Relaxed structures from a DFT study of F on C's site at the Si core of the Frank partial of vacancy type in SiC (P63mc)

They can include metastable forms and reference structures, such as a clean host or a free molecule. Learned potentials proposed many of the starting structures, and made any amorphous part.

The defect in the perfect supercell (C383FSi384, net moment 1 μB), relaxed in r2SCAN:
768
Lattice="15.992 -20.1532 0 15.992 20.1532 0 0 0 12.3107" pbc="T T T"
C 15.967 -18.19 0
Si 17.759 -17.66 0.009
C 17.765 -15.757 0.004
C 10.658 -13.224 0.001
C 15.991 -13.23 0.001
C 21.319 -13.242 0.004
Si 14.214 -12.595 0.001
Si 19.544 -12.604 0.002
C 8.886 -10.703 0
C 14.217 -10.701 0.001
C 19.548 -10.708 0.001
Si 10.663 -10.078 0
Si 15.995 -10.079 0.001
Si 21.324 -10.083 0.001
C 10.667 -8.191 0
C 15.996 -8.19 0.001
C 21.326 -8.193 0.001
Si 12.444 -7.559 0
Si 17.773 -7.561 0.001
Si 23.103 -7.561 0.001
C 12.447 -5.665 0
C 17.774 -5.666 0.001
C 23.103 -5.665 0.001
Si 10.671 -5.043 -0.001
Si 15.997 -5.041 0
Si 21.326 -5.042 0.001
Si 26.659 -5.036 0.001
C 15.996 -3.152 0
C 21.324 -3.153 0.001
C 26.658 -3.147 0.002
Si 14.22 -2.521 0
Si 19.547 -2.521 0.001
Si 24.878 -2.519 0.001
C 14.217 -0.626 0
C 19.543 -0.626 0.001
C 24.867 -0.624 0.001
C 30.129 -0.628 0
Si 10.666 -0.004 -0.001
Si 15.992 -0.002 0
Si 21.318 -0.002 0.001
C 5.324 1.868 0
C 10.661 1.885 0
C 15.99 1.887 0
C 21.317 1.887 0.001
C 26.641 1.891 0.003
Si 7.102 2.51 0.002
Si 12.438 2.518 0
Si 17.766 2.518 0.001
Si 23.093 2.518 0.002
C 7.102 4.404 0.001
C 12.437 4.413 0
C 17.766 4.413 0.001
C 23.095 4.413 0.002
C 28.423 4.423 0.003
Si 5.321 5.018 0.004
Si 10.66 5.036 0
Si 15.99 5.038 0
Si 21.319 5.036 0.001
Si 26.647 5.041 0.002
C 10.661 6.925 0
C 15.991 6.927 0
C 21.321 6.924 0
Si 8.884 7.554 0.001
Si 14.215 7.559 0
Si 19.544 7.555 0
Si 24.874 7.556 0.001
C 8.887 9.449 0.001
C 19.548 9.449 -0.001
C 14.217 9.454 0
Si 10.664 10.076 0
Si 15.994 10.078 0
C 10.666 11.966 0.001
C 15.998 11.967 0
Si 12.444 12.601 0.001
C 12.446 14.497 0.002
Si 16.018 15.139 0.01
C 16.039 17.052 0.019
Si 14.237 17.646 0.01
C 15.091 -15.724 1.543
Si 13.316 -15.105 1.542
Si 18.649 -15.129 1.539
C 13.323 -13.22 1.541
C 18.655 -13.237 1.54
Si 11.546 -12.593 1.54
Si 16.88 -12.6 1.539
C 11.551 -10.7 1.54
C 16.882 -10.705 1.54
C 22.213 -10.708 1.539
Si 7.999 -10.082 1.539
Si 13.329 -10.078 1.539
Si 18.66 -10.082 1.54
C 8.004 -8.196 1.539
C 13.331 -8.19 1.539
C 18.661 -8.193 1.54
C 23.992 -8.191 1.539
Si 9.78 -7.562 1.539
Si 15.108 -7.559 1.539
Si 20.438 -7.562 1.539
Si 25.769 -7.557 1.539
C 9.786 -5.668 1.538
C 15.11 -5.665 1.539
C 20.438 -5.666 1.54
C 25.769 -5.662 1.539
Si 8.011 -5.049 1.538
Si 13.334 -5.041 1.539
Si 18.662 -5.042 1.539
Si 23.991 -5.04 1.539
C 2.78 -3.237 1.533
C 8.015 -3.16 1.538
C 13.334 -3.152 1.539
C 18.66 -3.153 1.539
C 23.989 -3.151 1.54
C 29.331 -3.137 1.543
Si 6.241 -2.536 1.536
Si 11.558 -2.522 1.538
Si 16.884 -2.521 1.539
Si 22.212 -2.521 1.54
Si 27.545 -2.514 1.54
C 6.231 -0.64 1.537
C 11.554 -0.627 1.538
C 16.88 -0.626 1.539
C 22.205 -0.626 1.54
C 27.519 -0.619 1.543
Si 2.69 -0.197 1.52
Si 8.005 -0.01 1.538
Si 13.329 -0.002 1.539
Si 18.655 -0.002 1.539
Si 23.98 -0.001 1.54
Si 29.28 0.014 1.549
C 2.608 1.772 1.543
C 7.995 1.879 1.538
C 13.326 1.887 1.539
C 18.654 1.887 1.54
C 23.98 1.888 1.541
C 29.302 1.899 1.544
Si 4.409 2.461 1.54
Si 9.772 2.515 1.539
Si 15.102 2.519 1.539
Si 20.43 2.518 1.54
Si 25.755 2.521 1.541
C 4.423 4.375 1.54
C 9.771 4.41 1.539
C 15.102 4.414 1.539
C 20.431 4.412 1.54
C 25.759 4.415 1.541
Si 7.992 5.031 1.539
Si 13.325 5.038 1.539
Si 18.654 5.037 1.539
Si 23.983 5.037 1.54
C 7.995 6.92 1.539
C 13.327 6.927 1.539
C 18.656 6.925 1.539
C 23.986 6.925 1.54
Si 6.217 7.548 1.539
Si 11.55 7.558 1.539
Si 16.88 7.558 1.539
Si 22.21 7.554 1.539
C 22.213 9.447 1.539
C 11.553 9.454 1.539
C 16.882 9.453 1.538
Si 7.998 10.072 1.539
Si 13.33 10.08 1.539
Si 18.66 10.073 1.538
C 13.334 11.971 1.539
C 18.666 11.961 1.538
Si 15.112 12.605 1.538
Si 20.453 12.574 1.538
C 15.116 14.507 1.536
C 20.473 14.453 1.537
Si 13.336 15.124 1.54
Si 18.702 15.067 1.535
Si 17.078 17.659 1.521
Si 15.079 -17.606 1.551
F 0.176 -0.157 1.67
C 16.037 17.062 3.042
C 15.941 -18.199 3.132
Si 17.75 -17.661 3.081
C 17.76 -15.759 3.075
Si 15.985 -15.114 3.082
C 10.658 -13.224 3.079
C 15.991 -13.227 3.08
C 21.319 -13.241 3.075
Si 14.213 -12.593 3.08
Si 19.544 -12.604 3.077
C 8.886 -10.703 3.079
C 14.217 -10.7 3.079
C 19.547 -10.708 3.078
Si 10.663 -10.077 3.078
Si 15.995 -10.079 3.078
Si 21.324 -10.083 3.078
C 10.667 -8.19 3.078
C 15.996 -8.19 3.078
C 21.326 -8.193 3.078
Si 7.118 -7.567 3.078
Si 12.444 -7.559 3.078
Si 17.773 -7.56 3.078
Si 23.103 -7.561 3.078
C 7.127 -5.675 3.079
C 12.447 -5.665 3.078
C 17.774 -5.666 3.078
C 23.103 -5.665 3.078
Si 5.354 -5.06 3.077
Si 10.671 -5.043 3.078
Si 15.997 -5.041 3.078
Si 21.326 -5.042 3.078
Si 26.658 -5.037 3.078
C 5.37 -3.174 3.083
C 10.672 -3.154 3.078
C 15.996 -3.152 3.078
C 21.324 -3.153 3.078
C 26.656 -3.148 3.078
Si 3.603 -2.562 3.088
Si 8.897 -2.526 3.078
Si 14.22 -2.521 3.078
Si 19.547 -2.521 3.078
Si 24.876 -2.519 3.079
C 3.588 -0.671 3.096
C 8.892 -0.631 3.078
C 14.217 -0.626 3.077
C 19.543 -0.626 3.078
C 24.863 -0.625 3.08
C 30.116 -0.606 3.13
Si 5.347 -0.019 3.079
Si 10.666 -0.004 3.077
Si 15.992 -0.002 3.078
Si 21.318 -0.002 3.079
Si 26.633 0.003 3.083
C 5.323 1.868 3.078
C 10.662 1.885 3.077
C 15.99 1.887 3.078
C 21.317 1.887 3.079
C 26.641 1.892 3.083
Si 7.102 2.509 3.075
Si 12.438 2.518 3.078
Si 17.766 2.518 3.078
Si 23.092 2.519 3.079
Si 28.414 2.529 3.087
C 7.102 4.404 3.076
C 12.437 4.413 3.078
C 17.766 4.413 3.078
C 23.095 4.413 3.079
C 28.422 4.422 3.083
Si 5.321 5.018 3.074
Si 10.66 5.036 3.077
Si 15.99 5.038 3.078
Si 21.319 5.036 3.079
Si 26.645 5.041 3.08
C 10.661 6.925 3.078
C 15.991 6.927 3.078
C 21.321 6.924 3.078
Si 8.884 7.554 3.077
Si 14.215 7.559 3.078
Si 19.544 7.555 3.078
Si 24.874 7.557 3.079
C 8.887 9.449 3.078
C 19.548 9.449 3.078
C 14.217 9.454 3.077
Si 10.664 10.076 3.078
Si 15.994 10.078 3.077
Si 21.327 10.068 3.08
C 10.666 11.966 3.078
C 15.998 11.968 3.075
C 21.333 11.952 3.081
Si 12.443 12.6 3.077
Si 17.775 12.593 3.077
C 12.445 14.496 3.077
C 17.784 14.488 3.073
Si 16.016 15.145 3.059
Si 14.23 17.652 3.078
Si 31.787 0.131 3.257
C 15.087 -15.709 4.632
Si 13.311 -15.099 4.624
Si 18.652 -15.126 4.614
C 13.321 -13.216 4.619
C 18.655 -13.235 4.616
Si 11.545 -12.59 4.618
Si 16.881 -12.596 4.618
C 11.55 -10.698 4.617
C 16.883 -10.702 4.617
C 22.212 -10.708 4.616
Si 7.998 -10.081 4.618
Si 13.329 -10.076 4.617
Si 18.66 -10.081 4.617
C 8.003 -8.194 4.618
C 13.331 -8.189 4.617
C 18.662 -8.192 4.617
C 23.991 -8.192 4.617
Si 9.78 -7.561 4.617
Si 15.108 -7.559 4.617
Si 20.438 -7.561 4.617
Si 25.769 -7.558 4.616
C 9.784 -5.667 4.617
C 15.11 -5.664 4.617
C 20.438 -5.666 4.617
C 25.769 -5.663 4.617
Si 8.009 -5.046 4.617
Si 13.334 -5.041 4.617
Si 18.662 -5.042 4.617
Si 23.991 -5.041 4.617
C 2.673 -3.154 4.615
C 8.014 -3.158 4.619
C 13.334 -3.152 4.617
C 18.66 -3.153 4.617
C 23.989 -3.152 4.618
C 29.33 -3.144 4.613
Si 6.24 -2.53 4.62
Si 11.558 -2.522 4.617
Si 16.884 -2.521 4.617
Si 22.211 -2.521 4.617
Si 27.542 -2.517 4.618
C 0.872 -0.603 4.584
C 6.233 -0.636 4.62
C 11.554 -0.627 4.616
C 16.88 -0.626 4.617
C 22.203 -0.626 4.618
C 27.502 -0.622 4.633
Si 2.671 -0.004 4.602
Si 8.005 -0.007 4.617
Si 13.329 -0.002 4.616
Si 18.655 -0.002 4.617
Si 23.977 -0.001 4.62
C 2.659 1.879 4.617
C 7.995 1.882 4.615
C 13.326 1.887 4.616
C 18.653 1.887 4.617
C 23.978 1.888 4.619
C 29.292 1.904 4.635
Si 4.438 2.508 4.616
Si 9.772 2.516 4.615
Si 15.102 2.519 4.617
Si 20.429 2.518 4.617
Si 25.753 2.522 4.621
C 4.437 4.403 4.617
C 9.771 4.411 4.616
C 15.102 4.414 4.617
C 20.43 4.412 4.617
C 25.758 4.416 4.619
Si 7.993 5.032 4.615
Si 13.325 5.038 4.616
Si 18.654 5.037 4.617
Si 23.982 5.038 4.618
C 7.995 6.921 4.616
C 13.326 6.927 4.616
C 18.655 6.926 4.617
C 23.985 6.925 4.618
Si 6.217 7.548 4.615
Si 11.55 7.558 4.616
Si 16.879 7.558 4.616
Si 22.209 7.554 4.618
C 22.214 9.447 4.618
C 11.553 9.454 4.616
C 16.881 9.454 4.616
Si 7.997 10.072 4.616
Si 13.33 10.08 4.616
Si 18.659 10.074 4.616
C 13.334 11.971 4.615
C 18.662 11.963 4.616
Si 15.112 12.607 4.611
Si 20.441 12.589 4.616
C 15.118 14.511 4.603
C 20.444 14.485 4.615
Si 13.335 15.121 4.614
Si 18.665 15.109 4.616
Si 16.888 17.647 4.603
Si 15.067 -17.584 4.658
Si 29.255 0.013 4.658
C 3.548 -0.628 6.148
C 16 17.016 6.146
Si 15.978 -20.139 6.166
C 15.978 -18.253 6.162
Si 17.762 -17.635 6.159
C 17.762 -15.74 6.156
Si 15.987 -15.101 6.164
C 10.657 -13.223 6.157
C 15.992 -13.218 6.159
C 21.321 -13.234 6.155
Si 14.213 -12.59 6.158
Si 19.545 -12.602 6.155
C 8.886 -10.702 6.156
C 14.217 -10.697 6.156
C 19.547 -10.706 6.155
Si 10.663 -10.077 6.156
Si 15.995 -10.077 6.156
Si 21.325 -10.083 6.155
C 10.667 -8.189 6.156
C 15.997 -8.189 6.156
C 21.326 -8.193 6.156
Si 7.113 -7.561 6.155
Si 12.444 -7.558 6.156
Si 17.774 -7.56 6.156
Si 23.103 -7.561 6.156
C 7.116 -5.667 6.155
C 12.446 -5.664 6.156
C 17.774 -5.665 6.156
C 23.104 -5.666 6.156
Si 5.339 -5.044 6.154
Si 10.671 -5.041 6.156
Si 15.998 -5.041 6.156
Si 21.326 -5.042 6.156
Si 26.658 -5.039 6.155
C 5.339 -3.155 6.154
C 10.672 -3.153 6.156
C 15.997 -3.152 6.155
C 21.324 -3.153 6.156
C 26.656 -3.151 6.157
Si 3.561 -2.523 6.153
Si 8.897 -2.523 6.156
Si 14.221 -2.521 6.155
Si 19.547 -2.522 6.156
Si 24.875 -2.52 6.157
C 8.893 -0.628 6.155
C 14.218 -0.626 6.155
C 19.542 -0.627 6.156
C 24.858 -0.625 6.162
C 30.194 -0.616 6.161
Si 5.332 -0.008 6.151
Si 10.667 -0.003 6.155
Si 15.993 -0.002 6.155
Si 21.316 -0.002 6.156
Si 26.626 0.003 6.168
C 5.329 1.881 6.154
C 10.661 1.886 6.155
C 15.99 1.887 6.156
C 21.315 1.886 6.156
C 26.635 1.892 6.163
Si 7.106 2.513 6.154
Si 12.438 2.518 6.155
Si 17.766 2.518 6.156
Si 23.09 2.519 6.157
Si 28.407 2.532 6.169
C 7.105 4.408 6.155
C 12.437 4.413 6.155
C 17.766 4.413 6.156
C 23.093 4.414 6.157
C 28.418 4.424 6.161
Si 5.328 5.031 6.155
Si 10.66 5.036 6.155
Si 15.99 5.038 6.155
Si 21.317 5.036 6.156
Si 26.643 5.043 6.159
C 10.661 6.925 6.155
C 15.991 6.927 6.155
C 21.32 6.924 6.156
Si 8.884 7.554 6.155
Si 14.215 7.559 6.155
Si 19.544 7.556 6.155
Si 24.873 7.558 6.157
C 8.886 9.449 6.155
C 14.217 9.455 6.155
C 19.547 9.45 6.155
Si 10.663 10.076 6.155
Si 15.993 10.08 6.154
Si 21.325 10.073 6.155
C 10.666 11.965 6.155
C 15.995 11.97 6.152
C 21.328 11.961 6.155
Si 12.443 12.598 6.154
Si 17.773 12.596 6.154
C 12.445 14.492 6.153
C 17.775 14.49 6.154
Si 16 15.123 6.15
Si 14.217 17.639 6.156
Si 15.094 -17.619 7.697
C 15.094 -15.727 7.695
Si 13.318 -15.105 7.697
Si 18.655 -15.118 7.696
C 13.324 -13.219 7.696
C 18.656 -13.23 7.695
Si 11.547 -12.592 7.696
Si 16.882 -12.591 7.697
C 11.551 -10.699 7.695
C 16.883 -10.699 7.695
C 22.213 -10.706 7.695
Si 7.998 -10.079 7.694
Si 13.329 -10.076 7.695
Si 18.66 -10.08 7.695
C 8.002 -8.191 7.694
C 13.332 -8.188 7.695
C 18.662 -8.191 7.695
C 23.992 -8.191 7.695
Si 9.778 -7.559 7.694
Si 15.109 -7.558 7.695
Si 20.439 -7.561 7.695
Si 25.769 -7.558 7.695
C 9.781 -5.665 7.694
C 15.11 -5.664 7.695
C 20.439 -5.666 7.695
C 25.77 -5.664 7.695
Si 8.005 -5.043 7.693
Si 13.334 -5.04 7.694
Si 18.662 -5.042 7.695
Si 23.992 -5.041 7.695
C 2.671 -3.15 7.69
C 8.006 -3.154 7.692
C 13.335 -3.152 7.694
C 18.66 -3.153 7.695
C 23.989 -3.153 7.696
C 29.321 -3.151 7.693
Si 6.228 -2.525 7.691
Si 11.559 -2.521 7.693
Si 16.884 -2.521 7.695
Si 22.211 -2.522 7.696
Si 27.543 -2.518 7.696
C 0.883 -0.616 7.686
C 6.222 -0.63 7.69
C 11.556 -0.626 7.693
C 16.88 -0.626 7.695
C 22.201 -0.627 7.696
C 27.529 -0.622 7.696
Si 2.663 -0.001 7.691
Si 8 -0.005 7.692
Si 13.33 -0.002 7.694
Si 18.655 -0.002 7.695
Si 23.973 -0.001 7.697
Si 29.304 0.005 7.698
C 2.664 1.886 7.693
C 7.996 1.884 7.693
C 13.326 1.887 7.694
C 18.653 1.887 7.695
C 23.974 1.888 7.696
C 29.306 1.897 7.7
Si 4.441 2.513 7.693
Si 9.773 2.516 7.694
Si 15.102 2.519 7.694
Si 20.429 2.518 7.695
Si 25.748 2.523 7.698
C 4.44 4.408 7.694
C 9.772 4.411 7.694
C 15.102 4.414 7.694
C 20.43 4.412 7.695
C 25.755 4.417 7.697
Si 7.994 5.033 7.694
Si 13.325 5.038 7.694
Si 18.654 5.037 7.695
Si 23.98 5.038 7.696
C 7.995 6.922 7.694
C 13.326 6.927 7.694
C 18.655 6.926 7.694
C 23.984 6.926 7.695
Si 6.218 7.552 7.695
Si 11.549 7.557 7.694
Si 16.879 7.559 7.694
Si 22.209 7.556 7.695
C 22.213 9.45 7.694
C 11.552 9.452 7.694
C 16.881 9.455 7.693
Si 7.998 10.072 7.695
Si 13.328 10.078 7.694
Si 18.659 10.075 7.693
C 13.331 11.968 7.694
C 18.662 11.963 7.692
Si 15.108 12.601 7.692
Si 20.439 12.592 7.693
C 15.111 14.497 7.691
C 20.441 14.487 7.692
Si 13.331 15.116 7.693
Si 18.664 15.113 7.692
Si 16.886 17.642 7.69
C 15.99 -18.243 9.217
Si 17.765 -17.632 9.23
C 17.765 -15.739 9.235
Si 15.986 -15.108 9.234
C 10.657 -13.223 9.234
C 15.992 -13.221 9.233
C 21.321 -13.234 9.234
Si 14.214 -12.592 9.235
Si 19.545 -12.601 9.235
C 8.886 -10.702 9.232
C 14.217 -10.698 9.234
C 19.547 -10.706 9.234
Si 10.663 -10.077 9.233
Si 15.995 -10.077 9.234
Si 21.325 -10.083 9.234
C 10.667 -8.19 9.232
C 15.996 -8.189 9.234
C 21.327 -8.193 9.234
Si 7.114 -7.562 9.232
Si 12.444 -7.558 9.233
Si 17.774 -7.56 9.234
Si 23.103 -7.561 9.234
C 7.117 -5.668 9.231
C 12.446 -5.664 9.232
C 17.774 -5.665 9.234
C 23.104 -5.666 9.234
Si 5.34 -5.045 9.231
Si 10.671 -5.041 9.232
Si 15.998 -5.041 9.233
Si 21.326 -5.042 9.234
Si 26.659 -5.038 9.235
C 5.342 -3.157 9.229
C 10.672 -3.153 9.231
C 15.997 -3.152 9.233
C 21.324 -3.153 9.234
C 26.658 -3.15 9.236
Si 3.565 -2.525 9.227
Si 8.897 -2.523 9.229
Si 14.221 -2.521 9.233
Si 19.547 -2.522 9.234
Si 24.877 -2.52 9.235
C 3.556 -0.63 9.226
C 8.893 -0.629 9.228
C 14.217 -0.626 9.233
C 19.542 -0.627 9.234
C 24.863 -0.625 9.232
C 30.191 -0.629 9.221
Si 5.336 -0.008 9.229
Si 10.667 -0.003 9.231
Si 15.993 -0.002 9.233
Si 21.316 -0.002 9.235
Si 26.636 0.002 9.232
Si 31.959 0.024 9.235
C 5.329 1.881 9.233
C 10.661 1.886 9.233
C 15.99 1.887 9.233
C 21.316 1.886 9.235
C 26.636 1.892 9.232
Si 7.106 2.513 9.233
Si 12.438 2.518 9.233
Si 17.766 2.518 9.234
Si 23.091 2.519 9.235
Si 28.408 2.532 9.233
C 7.106 4.408 9.233
C 12.437 4.413 9.233
C 17.766 4.413 9.233
C 23.093 4.413 9.235
C 28.419 4.424 9.232
Si 5.328 5.03 9.234
Si 10.66 5.036 9.233
Si 15.99 5.038 9.233
Si 21.318 5.036 9.234
Si 26.644 5.043 9.234
C 10.661 6.925 9.233
C 15.991 6.927 9.233
C 21.32 6.924 9.233
Si 8.884 7.554 9.234
Si 14.215 7.559 9.233
Si 19.544 7.556 9.233
Si 24.874 7.557 9.233
C 8.886 9.449 9.234
C 14.216 9.454 9.233
C 19.547 9.45 9.232
Si 10.663 10.076 9.233
Si 15.993 10.079 9.233
Si 21.325 10.072 9.232
C 10.666 11.965 9.234
C 15.995 11.969 9.233
C 21.329 11.96 9.231
Si 12.443 12.599 9.234
Si 17.774 12.594 9.231
C 12.446 14.494 9.235
C 17.776 14.488 9.23
Si 16.001 15.12 9.232
C 16.002 17.009 9.232
Si 14.219 17.635 9.231
Si 15.076 -17.625 10.748
Si 29.296 0.02 10.749
C 15.09 -15.724 10.762
Si 13.318 -15.106 10.77
Si 18.654 -15.124 10.776
C 13.322 -13.22 10.773
C 18.656 -13.233 10.774
Si 11.547 -12.592 10.773
Si 16.88 -12.597 10.773
C 11.551 -10.699 10.772
C 16.883 -10.703 10.773
C 22.212 -10.708 10.774
Si 7.999 -10.081 10.771
Si 13.329 -10.077 10.773
Si 18.66 -10.081 10.773
C 8.004 -8.194 10.769
C 13.331 -8.189 10.772
C 18.661 -8.192 10.773
C 23.992 -8.192 10.773
Si 9.78 -7.561 10.771
Si 15.108 -7.559 10.773
Si 20.438 -7.561 10.773
Si 25.769 -7.558 10.773
C 9.785 -5.667 10.77
C 15.11 -5.665 10.772
C 20.438 -5.666 10.773
C 25.77 -5.663 10.773
Si 8.01 -5.046 10.769
Si 13.334 -5.041 10.772
Si 18.662 -5.042 10.773
Si 23.992 -5.041 10.773
C 2.682 -3.165 10.764
C 8.015 -3.158 10.766
C 13.334 -3.152 10.771
C 18.66 -3.153 10.773
C 23.99 -3.152 10.773
C 29.334 -3.145 10.779
Si 6.243 -2.53 10.763
Si 11.558 -2.522 10.77
Si 16.884 -2.521 10.772
Si 22.212 -2.521 10.773
Si 27.548 -2.512 10.774
C 0.915 -0.634 10.757
C 6.237 -0.636 10.761
C 11.554 -0.627 10.771
C 16.88 -0.626 10.772
C 22.205 -0.626 10.773
C 27.519 -0.619 10.763
Si 2.682 -0.009 10.772
Si 8.007 -0.006 10.767
Si 13.329 -0.002 10.771
Si 18.655 -0.002 10.773
Si 23.98 -0.001 10.773
C 2.659 1.877 10.774
C 7.995 1.882 10.772
C 13.326 1.887 10.772
C 18.653 1.887 10.773
C 23.979 1.888 10.774
C 29.285 1.91 10.767
Si 4.438 2.508 10.772
Si 9.772 2.516 10.772
Si 15.102 2.519 10.772
Si 20.429 2.518 10.773
Si 25.755 2.521 10.773
C 4.439 4.403 10.771
C 9.771 4.411 10.773
C 15.102 4.414 10.772
C 20.43 4.412 10.773
C 25.759 4.416 10.774
Si 7.993 5.032 10.773
Si 13.325 5.038 10.772
Si 18.654 5.037 10.772
Si 23.983 5.037 10.773
C 7.995 6.921 10.773
C 13.326 6.927 10.772
C 18.655 6.925 10.772
C 23.986 6.925 10.772
Si 6.217 7.548 10.775
Si 11.55 7.558 10.772
Si 16.879 7.558 10.772
Si 22.21 7.554 10.771
C 22.214 9.447 10.77
C 11.553 9.453 10.772
C 16.881 9.453 10.771
Si 7.997 10.072 10.773
Si 13.33 10.08 10.772
Si 18.66 10.073 10.771
C 13.333 11.971 10.773
C 18.663 11.961 10.77
Si 15.112 12.606 10.775
Si 20.442 12.587 10.77
C 15.119 14.507 10.779
C 20.447 14.48 10.77
Si 13.337 15.122 10.775
Si 18.67 15.103 10.767
Si 16.899 17.636 10.771
Si 31.708 0.201 11.89
Si 15.985 -15.121 12.306
Si 7.119 -7.568 12.309
C 7.128 -5.676 12.307
Si 5.355 -5.061 12.308
C 5.374 -3.176 12.3
C 10.672 -3.154 12.309
Si 3.608 -2.565 12.289
Si 8.897 -2.526 12.308
C 3.601 -0.673 12.275
C 8.892 -0.631 12.308
Si 5.354 -0.019 12.302
Si 26.641 0.003 12.307
Si 28.413 2.531 12.308
Si 21.327 10.067 12.308
C 21.334 11.951 12.306
Si 17.776 12.591 12.308
C 17.785 14.484 12.309
